{"compound": "NbAg intermetallic", "space_group": "Pmma", "method": "DFT-PBE", "remark": "doubtful: it includes the strain energy of another functional's geometry", "enthalpy of formation [eV atom⁻¹]": 0.28}
{"compound": "TiReS₂Se₂", "space_group": "Pm", "method": "DFT-PBE", "remark": "doubtful: it includes the strain energy of another functional's geometry", "enthalpy of formation [eV atom⁻¹]": -0.64}